Computed values

zinc-blende SZn (F-43m) | DFT-LDA | energy relative to the P63mc (form 1) structure: -1.80 meV/atom
4H-CSi, P63mc (form 2) before relaxation | DFT (PBE) | energy relative to the P63mc (form 1) structure: 0.02 meV/atom